DFT results

r2SCAN+rVV10 shifted to the HSE06 gap predicts that TlSbTeSe (space group R3m) has a refractive index at 589 nm (E ⊥ c) of 6.53 and a RI at 589 nm (along c) of 6.61.
r2SCAN+U shifted to the HSE06 gap predicts that Ag5Co2F12 (space group C2/m) has a 589 nm refractive index for polarization 43° off the c-axis of 2.10, a 589 nm refractive index along an indicatrix axis inclined at 24° to a of 2.66 and an index of refraction along b at a wavelength of 589 nm of 2.64.
r2SCAN shifted to the HSE06 gap predicts that K2Ge(OH)6 (space group R-3) has a refractive index at 589 nm (E ⊥ c) of 1.59 and a RI at 589 nm (along c) of 1.60.
r2SCAN shifted to the HSE06 gap + spin-orbit coupling gives Cd3Te2S (space group P3m1) a refractive index at 589 nm (E ⊥ c) of 2.73 and a RI at 589 nm (along c) of 2.80.
r2SCAN+rVV10 shifted to the HSE06 gap predicts that Li2In2SiSe6 (space group Cc) has an index of refraction along b at a wavelength of 589 nm of 2.53, a 589 nm refractive index along an indicatrix axis inclined at 3° to a of 2.58 and a refractive index at 589 nm approximately along c* of 2.61.
r2SCAN+U shifted to the HSE06 gap gives Mn2Ta2O7 (space group C2/m) a 589 nm refractive index along an indicatrix axis inclined at 3° to a of 1.93, a refractive index at 589 nm approximately along c* of 1.97 and an index of refraction along b at a wavelength of 589 nm of 2.00.
r2SCAN+U+rVV10 shifted to the HSE06 gap predicts that Na2CdMnBr6 (space group R3) has a refractive index at 589 nm (E ⊥ c) of 1.94 and a RI at 589 nm (along c) of 1.95.
r2SCAN+rVV10 shifted to the HSE06 gap gives MnC10O2N8H8 (space group P-1) a 589 nm refractive index along an indicatrix axis inclined at 36° to a of 1.58, a refractive index n at 39° from [010] (λ = 589 nm) of 1.82 and a 589 nm refractive index for polarization 32° off the c-axis of 2.69.
r2SCAN shifted to the HSE06 gap gives Na2ErPuO6 (space group R-3) a refractive index at 589 nm (E ⊥ c) of 2.26 and a RI at 589 nm (along c) of 2.27.
r2SCAN+rVV10 shifted to the HSE06 gap predicts that CsAgNpS3 (space group Cmcm) has a real part of the refractive index for E ∥ a at 589 nm of 3.02, an index of refraction along b at a wavelength of 589 nm of 2.31 and a RI at 589 nm (along c) of 2.98.
r2SCAN+rVV10 shifted to the HSE06 gap gives C28H24O4 (space group P-1) a refractive index n at 41° from [010] (λ = 589 nm) of 1.69, a 589 nm refractive index for polarization 32° off the c-axis of 1.91 and a 589 nm refractive index along an indicatrix axis inclined at 55° to a of 2.21.
r2SCAN+rVV10 shifted to the HSE06 gap predicts that ordered SbTe0.5S2.5 (space group Cmcm) has a real part of the refractive index for E ∥ a at 589 nm of 3.40, an index of refraction along b at a wavelength of 589 nm of 3.40 and a RI at 589 nm (along c) of 4.07.